## (101) surface of α-cristobalite SiO₂ with 4.9 Q³ silanols per nm², reaction O-Hf(OiPr)3* → O-HfH(OiPr)2* + Me2C=O (β-hydride elimination; following O-H* + Hf(OiPr)4 → O-Hf(OiPr)3* + iPrOH; the grafted Hf is bonded to one O and one OH of the surface), in-plane supercell area of 1.63 nm²
HSE06-D3(BJ)//r2SCAN+rVV10 results
theoretical gap of the thin slab with its surface states (before the step): 6.14 eV
highest occupied level of the slab (before the step, relative to vacuum): -7.28 eV
lowest unoccupied level of the slab (before the step, relative to vacuum): -1.14 eV
theoretical gap of the thin slab with its surface states (at the transition state): 4.76 eV
theoretical gap of the thin slab with its surface states (after the step, with any gaseous product gone): 6.16 eV
highest occupied level of the slab (after the step, with any gaseous product gone, relative to vacuum): -7.32 eV

## m-HfO₂, Se substituting for O, charge +1, spin 1/2, on the O site with 3 Hf at a mean 2.08 Å, about C1 symmetry, nucleus: Se with 2 O at 2.44 to 2.55 Å and 4 Hf at 2.49 to 2.91 Å, part of the defect and with the most spin
HSE06 results
remark: this charge is never the stable one
net spin on the atom (in its Voronoi cell): 0.541 electrons
net s spin on the atom (in its PAW sphere): 0.008 electrons
net p spin on the atom (in its PAW sphere): 0.387 electrons
net d spin on the atom (in its PAW sphere): 0.005 electrons

## (0001)-oriented α-Al₂O₃ with a hydroxylated surface (15.3 bridging OH sites/nm²), band of the symmetric Ru-C stretch of C bonded to O and Ru (mixed with the symmetric Ru-C stretch of C bonded to three C and Ru; skeletal bend at C bonded to three C and Ru; one mode per cell) at the reacting site after the step Ru(dmbd)(CO)3 → Ru(dmbd)(CO)2* + CO (dmbd = 2,3-dimethylbutadiene), in-plane cell area of 1.4 nm²
rev-vdW-DF2 results
remark: not checked against measurements; the product may have lower forms
infrared intensity (per cell, field normal to the surface): 0.2 km/mol

## cluster of 3 Sn atoms on Si(111) with each top Si atom bonded to one CH₃, lowest-energy non-flat-lying structure
r2SCAN+rVV10 results
shortest Sn-Sn distance within the cluster: 2.83 Å
shortest distance to a surface H atom: 3.24 Å
net Bader charge on the cluster: 0.04 e
net Hirshfeld spin moment on the cluster: 1.9 μB
adhesion energy against the free cluster frozen in this shape (positive if bound): 0.33 eV